Calculated properties

orthorhombic BrIrTe [#59] by r2SCAN+rVV10 → electronic DOS in a window of about ±0.2 eV centered on the Fermi energy 0.139 states/eV per atom
rhombohedral BaCdZn2 [#160] by OFR2 → electronic DOS in a window of about ±0.2 eV centered on the Fermi energy 0.747 states/eV per atom, average Fermi velocity 4.178 10⁵ m/s